Computed values

Formula; Space group; System; Functional; Remark; Result
perovskite LaYO3; -; ε_biax = -2.4% in the (001) plane; PET-OMAD-S (machine-learned potential); -; "strain energy Es 11.37 meV/atom; mean in-plane stress (negative in compression) -5.224 GPa"
WOF3; Cmcm; ε_biax = +0.8% in the (100) plane; hybrid DFT (HSE06); -; average DOS within approximately ±0.2 eV of the Fermi level 0.452 states/eV per atom
GaBNP; P3m1; -; DFT (PBEsol); -; volume per atom 11.7 Å3/atom
Zr3S2Se4; P-3m1; ε_biax = -1% in the (0001) plane; HISS; -; theoretical direct band gap 1.792 eV
TaNb6Pd; I4/mmm; -; DFT (PBEsol); -; "second-order elastic constant C33 281.6 GPa; second-order elastic constant C44 54.01 GPa; ν_VRH 0.359; polycrystalline P-wave velocity 5.180 km s⁻¹; shear sound speed (polycrystalline) 2.430 km s⁻¹; θD from elastic constants 315.7 K"
YFI2; P6_3/mmc; ε_biax = -1.5% in the (11-20) plane; r2SCAN+D3(BJ)-ATM; -; volume per atom 27.7 Å3/atom
TaNb2Cr2Mo; Cmmm; -; PBEsol+SOC; -; average DOS within approximately ±0.2 eV of the Fermi level 0.802 states/eV per atom
ScCuSe2; Pnma; -; DFT (r2SCAN); -; effective mass of electrons 0.79 m₀
Sr2Ru4Si2AsP; Amm2; -; r2SCAN+D3(BJ); -; volume per atom 17.9 Å3/atom
TiSiC2; P3m1; -2% uniaxial strain along [0001]; PET-MAD-S 1.6 (machine-learned potential); -; volume per atom 11.6 Å3/atom
NiAs-type ScTe; P63/mmc; -2% uniaxial strain along [1-100]; PET-MAD-S 1.6 (machine-learned potential); without LO-TO splitting; highest phonon wavenumber at q = 0 (without LO–TO splitting) 221 1/cm
NaLiSn2Cl6; R3; -; DFT (PBEsol); -; volume per atom 26.1 Å3/atom
Ti2Al3; Fdd2; -; DFT (r2SCAN); -; heat of formation -0.43 eV/atom
Ba2Pb3SnS6; C2; -; DFT-LDA; -; effective mass of electrons 0.22 m₀
TaNbMn2; P4/mmm; -; DFT (r2SCAN); -; min. optical phonon freq. at Γ (imag. as negative) 115.8 1/cm
Mg2CuGaSe4; I-42m; -; DFT (r2SCAN); -; hole effective mass mh* harmonically averaged over directions 0.650 m₀
TiSe2; P63mc; -; DFT-LDA; without LO-TO splitting; highest phonon wavenumber at q = 0 (without LO–TO splitting) 324 1/cm
Ca3MgPNI2; Pm; -; r2SCAN+rVV10; doubtful; hole effective mass mh* harmonically averaged over directions 0.732 m₀
LiBeP; R-3m; -; DFT (r2SCAN); -; effective mass of electrons 0.32 m₀
HfNb2TiN2; Pm; -; hybrid DFT (HSE06); -; theoretical band gap 0.00 eV
CuIn2AsSe2; I-4m2; -; SOGGA; -; volume per atom 25.2 Å3/atom
YCo2P2; I4/mmm; -0.8% biaxial strain in the (100) plane; OFR2; -; volume per atom 13.4 Å3/atom
HfSi2C3; Pmm2; -; PET-OMAD-S (machine-learned potential); -; volume per atom 12.0 Å3/atom
CsCl-type RuSi; Pm-3m; -; GW (G0W0 from PBE); -; average DOS within approximately ±0.2 eV of the Fermi level 0.147 states/eV per atom
Al5As2Sb3; Imm2; -; DFT (PBEsol); -; "min. optical phonon freq. at Γ (imag. as negative) 55.92 1/cm; lattice thermal conductivity at 300 K, averaged over x, y and z 27.19 W/m-K; Tr(κL)/3 at 300 K with zero isotopic mass variance 27.57 W/m-K"
CdHg3Te4; I-42m; -; SOGGA; -; theoretical band gap 0.00 eV
Na2Cu2SeTe; P-6m2; -; hybrid DFT (HSE06); -; heat of formation -0.70 eV/atom
VNi2Si2; I4/mmm; on the lattice of TaNi2Si2; MACE-MPA-0 (machine-learned potential); -; min. optical phonon freq. at Γ (imag. as negative) 34.15 1/cm
Pb2Ge2PAs3; C2; cell parameters taken from Cd2Ge2PAs3; DFT (r2SCAN); -; min. optical phonon freq. at Γ (imag. as negative) 32.86 1/cm
Ge2Si3C3; P3m1; -; PET-OMAD-S (machine-learned potential); -; min. optical phonon freq. at Γ (imag. as negative) 98.45 1/cm
CoRhFeGa; Pmmm; -; MACE-MPA-0 (machine-learned potential); -; volume per atom 13.0 Å3/atom
Ni5Pd; R32; -; DFT (r2SCAN); without LO-TO splitting; highest phonon wavenumber at q = 0 (without LO–TO splitting) 276 1/cm